[r2SCAN+U] Mn12O7F17 (P1): energy separation to the next valence band of the same spin = 0.27 eV
[r²SCAN] Fr2AmF6 (No. 164): energy separation to the next valence band of the same spin = 0.34 eV, depth of the opposite-spin valence-band top below the VBM = 2.12 eV
[r²SCAN] LiMnPaS4 (Imma): energy separation to the next valence band of the same spin = 0.00 eV
[r2SCAN+U] FeSb4O12 (P1): energy separation to the next valence band of the same spin = 0.02 eV